{"compound": "ZrTi3Si4", "space_group": "Cm", "system": "+2% uniaxial strain along [100]", "method": "WC", "volume [Å³ per atom]": 16}
{"compound": "double perovskite cesium sodium yttrium fluoride", "method": "r2SCAN meta-GGA", "volume [Å³ per atom]": 18}
{"compound": "tetragonal B₂PN", "space_group": "P4̄m2, #115", "method": "TM", "electron effective mass [electron masses]": 0.26}
{"compound": "orthorhombic Bi₂WO₆ (BWO)", "space_group": "Aea2, #41", "method": "HSE06 hybrid DFT", "calculated smallest direct gap [eV]": 3.306}